Simulation summary

GaAl6As5P2 (R3m) was studied in PET-MAD-S 1.6 (machine-learned potential), where its lowest optical phonon at the zone centre (negative if imaginary) equals 39.75 cm⁻¹, its mean lattice thermal conductivity at 300 K equals 42.19 W/(m K), its lattice thermal conductivity across the c axis at 300 K equals 48.47 W/(m K), its lattice thermal conductivity along the c axis at 300 K equals 29.63 W/(m K) and its mean lattice thermal conductivity at 300 K with a single isotope of each element equals 42.47 W/(m K).
PdAuAgIn (I-4m2) was studied in HSE06 hybrid DFT, where its volume equals 17.5 Å³/atom.
Y4ZnSi3 (P4/mmm) was studied in DFT (PBEsol), where its density of states within about 0.2 eV of the Fermi level equals 0.777 states/eV per atom.
Within mBEEF, Hf3TaN4 (P4/mmm) is found to have a density of states within about 0.2 eV of the Fermi level of 0.281 states/eV per atom.